F on O's site next to a vacancy of O in HfSiO4 (I41/amd) (charge -2, spin 1/2, about Cs symmetry) was studied in DFT-HSE06, where its spin population summed over all F atoms equals 0.00 electrons, its spin population summed over all Hf atoms equals 0.49 electrons, its spin population summed over all O atoms equals 0.27 electrons and its spin population summed over all Si atoms equals 0.24 electrons. F on N's site next to P on N's site in wurtzite GaN (P63mc) (charge +1, spin 1/2, about C1 symmetry) was studied in DFT-HSE06 (remark: this charge is never the stable one), where its spin population summed over all F atoms equals 0.11 electrons, its spin population summed over all Ga atoms equals 0.55 electrons, its spin population summed over all N atoms equals 0.32 electrons and its spin population summed over all P atoms equals 0.03 electrons. F on O's site next to Li on Ga's site in β-Ga2O3 (C2/m) (charge +2, spin 3/2, on the Ga site with 4 O at a mean 1.84 Å and the O site with 4 Ga at a mean 2.01 Å, about Cs symmetry) was studied in r2SCAN on HSE06 geometries (remark: the ground state is unsure), where its spin population summed over all F atoms equals 0.00 electrons, its spin population summed over all Ga atoms equals -0.06 electrons, its spin population summed over all Li atoms equals -0.01 electrons and its spin population summed over all O atoms equals 3.07 electrons. Within r2SCAN on HSE06 geometries, the (F_O–Si_Zr) defect complex in monoclinic zirconia (charge 0, spin 1/2, on the O site with 4 Zr at a mean 2.21 Å, about C1 symmetry) (remark: this charge is never the stable one) is found to have a spin population summed over all F atoms of 0.05 electrons, a spin population summed over all O atoms of 0.29 electrons, a spin population summed over all Si atoms of 0.61 electrons and a spin population summed over all Zr atoms of 0.05 electrons.